| compound | space group | system | method | remark | result |
|---|---|---|---|---|---|
| CdZn4Te4S | Imm2 | tellurium vacancy, site 4d at 0 0.1 0.3 | DFT-HSE06 | - | ε(2+/0) − Ev 0.84 eV; Ec − ε(2+/0) 1.17 eV; ε(0/2-) − Ev 1.66 eV; Ec − ε(0/2-) 0.35 eV |
| Mg4TeSe3 | R3m | interstitial H, in the growth that favours it most | r2SCAN+rVV10 with HSE06 band edges | further charges may be stable | defect formation energy at mid-gap 1.61 eV |
| CdSnF6 | R-3 | cadmium self-interstitial | DFT-HSE06 | further charges may be stable | ε(2+/1+) − Ev 5.46 eV; Ec − ε(2+/1+) 0.80 eV |
| BaMgAu2Zn2 | P-3m1 | (01-12) face, terminated by Au over BaMgZn2 | DFT-r2SCAN | - | E_vac − EF 3.1 eV |
| chromium(II) orthosilicate | Fddd | (001) face, terminated by 2 O over Cr2Si, from the bulk band edges | r2SCAN+U | - | valence band maximum below the vacuum level 5.7 eV |
| ZnSeS (36.4% S) | F-43m | chemically disordered alloy | DFT-HSE06 | - | calculated band gap including spin-orbit coupling 2.60 eV; calculated bowing constant of the band gap 0.35 eV |
| Mn5SiB2 | I4/mcm | (110) face, terminated by B over Mn4B2 | DFT-r2SCAN | - | E_vac − EF 4.7 eV |
| lead aluminate | Ama2 | (100) face, terminated by AlO over O, from the bulk band edges | DFT-r2SCAN | - | E_vac − E_CBM 2.7 eV |
| chromium antimony triselenide | Pnma | - | r2SCAN+rVV10 | - | Cr–Se nearest-neighbor distance 2.50 angstrom; Sb–Se nearest-neighbor distance 2.66 angstrom |
| Al8SbAs7 | F-43m | (110) face, terminated by Al4As4 over Al4SbAs3, from the bulk band edges | DFT-r2SCAN | - | E_vac − E_CBM 4.0 eV |
| rutile vanadium dioxide | P42/mnm | (110) face, terminated by O over V2O2 | DFT-r2SCAN | - | tensile surface stress τ averaged over in-plane directions 1.8 N/m |
| Sb2S3 | C2/m | N on S's site, site 4i at 0.29 0 0.37 | r2SCAN+rVV10 with HSE06 band edges | further charges may be stable | ε(1+/1-) − Ev 0.10 eV; Ec − ε(1+/1-) 1.51 eV |
| alpha-quartz silica | - | magnesium-magnesium pair (Mg_Si–Mg_Si) | DFT-r2SCAN | Mg_Si–Mg_Si(-4) may not be converged; Mg_Si–Mg_Si can rearrange into a lower defect | E_bind for (Mg_Si-Mg_Si)⁴⁻ from Mg_Si²⁻ + Mg_Si²⁻ (isolated defects minus complex) -2.74 eV |
| rock-salt PbTe | Fm-3m | interstitial Te | r2SCAN+rVV10 with HSE06 band edges | further charges may be stable | ε(2+/0) − Ev 0.19 eV; Ec − ε(2+/0) 0.96 eV |
| tristrontium tungstate | P21/c | (10-1) face, terminated by O over O, O and Sr | DFT-r2SCAN | - | surface energy 1.0 J m⁻² |
| Ga4SbAs3 | P-43m | (100) face, terminated by a half-occupied layer of As over 2 Ga | r2SCAN+rVV10 | - | surface energy 1.1 J m⁻² |
| Ba7Al13 | P-3m1 | (10-10) surface, ending in half a plane of Al over Ba2Al3, 2 Al and Ba3Al | DFT-r2SCAN | - | surface energy 0.7 J m⁻² |
| MgCd7Te8 | F-43m | tellurium self-interstitial | r2SCAN+rVV10 with HSE06 band edges | - | zero-phonon energy for electron capture at a centre of charge +1 1.37 eV; relaxation energy E_rel (electron capture, initial charge +1) 0.18 eV; mean phonon energy of the q → q − 1 electron-capture transition with q = +1 20 meV; Huang–Rhys factor S (lower bound, electron capture, q = +1) 9.2; classical electron capture barrier for charge state +1 1.98 eV; PL band maximum ħω_max for radiative capture of a CBM electron in charge state +1 1.19 eV |
| TiVO4 | P21/c | (10-1) face, terminated by 2 O over TiV, from the bulk band edges | r2SCAN+U | - | E_vac − E_CBM 6.1 eV |
| skutterudite cobalt triarsenide | - | hydrogen interstitial | r2SCAN with HSE06 band edges | - | ε(0/1-) − Ev 0.60 eV; Ec − ε(0/1-) 0.01 eV |
| NiPS4 | C2/m | - | r2SCAN+rVV10 | - | E_exfol 20.1 meV Å⁻²; energy cost per atom of exfoliating a layer 61 meV/atom; monolayer DOS at EF 0.29 per eV per atom; VB–CB overlap (monolayer) 0.40 eV; work function of the layer 5.29 eV |
| Pd5ZnP | P4/mmm | (100) surface, ending in half a plane of Pd2Zn over Pd3P | DFT-r2SCAN | - | E_vac − EF 4.5 eV |
| M'-lutetium tantalate | - | (10-1) face, terminated by O over LuTaO2, from the bulk band edges | DFT-HSE06 | - | valence band maximum below the vacuum level 8.3 eV |
| magnesium amidoborane monoammoniate | P21/c | (001) face, terminated by N (out of NH) over a half-occupied layer of H, H (out of NH) and HB, from the bulk band edges | DFT-HSE06 | - | E_vac − E_CBM 1.3 eV |
| CuScOSe | P4/nmm | (001) face, terminated by a half-occupied layer of Cu over Se | DFT-r2SCAN | - | surface energy 0.8 J m⁻² |
| M-LiTa3O8 | - | - | DFT-r2SCAN | - | E_form -3.0 eV atom⁻¹ |
| Ba2Ca(BO3)2 | C2/m | substitutional lanthanum on the barium site | r2SCAN with HSE06 band edges | - | no. of unpaired e⁻ (charge +1) 0.00; no. of unpaired e⁻ (charge 0) 1 |
| Ag3BiCd2O6 | C2/m | (110) face, terminated by O over Cd and, on the other side, terminated by Ag over O | DFT-r2SCAN | - | mean specific surface energy 0.88 J m⁻²; average tensile surface stress (τ11 + τ22)/2 0.2 N/m |
| La3GaO | Pm-3m | (111) face, terminated by O over La3Ga and, on the other side, terminated by La3Ga over O | r2SCAN+rVV10 | - | mean specific surface energy 1.21 J m⁻²; average tensile surface stress (τ11 + τ22)/2 0.6 N/m |
| HfZr2N | Cmc21 | (010) surface, ending in Zr over Hf | DFT-r2SCAN | - | E_vac − EF 3.4 eV |
| Y6ZrO12 | R-3 | (21-31) face, terminated by O (out of 3 O) over 3 O and O, from the bulk band edges | DFT-r2SCAN | - | E_vac − E_CBM 5.8 eV |
| molybdenum trioxide | Pna21 | molybdenum vacancy | DFT-HSE06 | further charges may be stable | ε(2-/6-) − Ev 2.91 eV; Ec − ε(2-/6-) 0.17 eV |